Simulation summary

Mg₄Rh₈Al₃Si [Pm3̄m] | r2SCAN (remark: doubtful) | density of states within about 0.4 eV of the Fermi level 0.247 states/eV per atom | energy of mixing from MgRh2Si and MgRh2Al in the Fm-3m structure -27.93 meV/atom
Li₃Ge [Immm] | optPBE-vdW | density of states within about 0.4 eV of the Fermi level 0.342 states/eV per atom
Ti₃AlC [Pm3̄m], Si substitutional on C, 1-in-8 replacement | PBEsol | density of states within about 0.4 eV of the Fermi level 0.716 states/eV per atom
Ba₂Mg₂PbGe [Imma] | rSCAN | density of states within about 0.4 eV of the Fermi level 0.146 states/eV per atom
IrAg₂Zn₈ [Immm] | PBEsol | density of states within about 0.4 eV of the Fermi level 0.256 states/eV per atom
In₅N₃P₂ [R3m], neutral P-site vacancy (site 1 of 2), periodic cell with 30 atoms | vdW-DF-cx | density of states within about 0.4 eV of the Fermi level 0.151 states/eV per atom
SrPtCu₄ [P6̄m2], Pd substitutional on Cu (6-fold site), 1-in-24 replacement | r2SCAN | density of states within about 0.4 eV of the Fermi level 0.281 states/eV per atom
Ba₂Ir₂BSn₂ [C2/m], Ru substitutional on Ir, 1-in-8 replacement | OFR2 | density of states within about 0.4 eV of the Fermi level 0.415 states/eV per atom
Pt₃B₂ [R3̄c], C substitutional on B, 1-in-16 replacement | PBEsol | density of states within about 0.4 eV of the Fermi level 0.169 states/eV per atom
YZrBi [I4/mmm], Pb substitutional on Bi, 1-in-10 replacement | PBEsol | density of states within about 0.4 eV of the Fermi level 0.935 states/eV per atom
Ti3Cu4Si2 [P-62m], neutral Ti vacancy, 27-atom cell | vdW-DF2 | density of states within about 0.4 eV of the Fermi level 0.611 states/eV per atom
ordered CrIn₂Se₀.₅S₃.₅ [Cm] | HSE06 | density of states within about 0.4 eV of the Fermi level 0.202 states/eV per atom | spin polarisation near the Fermi level 9.06 % | largest spin moment on one atom 3.230 μB
ordered Hf₀.₃₇₅Zr₀.₅Ti₀.₁₂₅N [P3m1], C substitutional on N (site 2 of 8), C doping level: 4.17% | optB86b-vdW | density of states within about 0.4 eV of the Fermi level 0.280 states/eV per atom
VMo₄Ge₃ [C2/c], neutral Ge-site vacancy (next to 2 Ge and 8 Mo), periodic cell with 32 atoms | BEEF-vdW | density of states within about 0.4 eV of the Fermi level 0.712 states/eV per atom
yuanjiangite (AuSn), Bi substitutional on Au, 1-in-16 replacement | LAK | density of states within about 0.4 eV of the Fermi level 0.366 states/eV per atom
Sr₃Pt₈Zn [Cm] | r2SCAN | density of states within about 0.4 eV of the Fermi level 0.441 states/eV per atom
Rh₃GeBi₂ [Cmc2₁] | r2SCAN+SOC | density of states within about 0.4 eV of the Fermi level 0.504 states/eV per atom
ScAu4Zn2Al [R-3m] | AM05 | density of states within about 0.4 eV of the Fermi level 0.377 states/eV per atom
CaNi₃Si₂ [P6/mmm], neutral interstitial N, periodic cell with 36 atoms | PBEsol | density of states within about 0.4 eV of the Fermi level 0.512 states/eV per atom
MnAl₁₂ [Im3̄] | r2SCAN | density of states within about 0.4 eV of the Fermi level 0.266 states/eV per atom
ordered PtS₀.₅Se₁.₅ [P3m1], neutral interstitial S, periodic cell with 24 atoms | r2SCAN+D3(BJ) (remark: doubtful: the average over energy may be far from the value at the Fermi level itself, and can even change the other way) | density of states within about 0.4 eV of the Fermi level 0.166 states/eV per atom
Sc₈C₃N [R3̄m] | r2SCAN | density of states within about 0.4 eV of the Fermi level 0.584 states/eV per atom
super-Cmcm InSb | r2SCAN | density of states within about 0.4 eV of the Fermi level 0.339 states/eV per atom
WC-type MoN, Na substitutional on Mo, 1-in-27 replacement | PBEsol | density of states within about 0.4 eV of the Fermi level 0.498 states/eV per atom
L12 Pt₃In [Pm3̄m], Pb substitutional on In, Pb doping level: 25% | r2SCAN+rVV10 | density of states within about 0.4 eV of the Fermi level 0.592 states/eV per atom
FeCo₄Ga₃ [R3̄m], neutral Ga-site vacancy (8-fold site), periodic cell with 32 atoms | r2SCAN | density of states within about 0.4 eV of the Fermi level 0.708 states/eV per atom | spin polarisation near the Fermi level -29.28 % | net spin moment of the cell 25.24 μB | largest spin moment on one atom 3.024 μB
Zr₆CuSb₂ [P6̄2m], In substitutional on Sb, In doping level: 16.7% | r2SCAN+SOC | density of states within about 0.4 eV of the Fermi level 0.849 states/eV per atom
ZrSn3S7Te [P3m1], neutral S vacancy (site 3 of 7), 36-atom cell | LDA | density of states within about 0.4 eV of the Fermi level 0.194 states/eV per atom
cubic perovskite SrFeO₃ [Pm3̄m], Rh substitutional on Fe, Rh doping level: 25% | AM05 | density of states within about 0.4 eV of the Fermi level 0.390 states/eV per atom | spin polarisation near the Fermi level 10.64 % | net spin moment of the cell 11.53 μB | largest spin moment on one atom 2.733 μB
Sc₂AlSi₂ [Immm], neutral Al-site vacancy, periodic cell with 40 atoms | optB88-vdW | density of states within about 0.4 eV of the Fermi level 0.522 states/eV per atom
V₂Pd₂AgAu [C2] | WC | density of states within about 0.4 eV of the Fermi level 0.834 states/eV per atom
CrCo₃ [Pm3̄m], Nb substitutional on Cr, 1-in-8 replacement | r2SCAN (remark: doubtful) | density of states within about 0.4 eV of the Fermi level 0.956 states/eV per atom | spin polarisation near the Fermi level -12.95 % | net spin moment of the cell 38.94 μB | largest spin moment on one atom 2.990 μB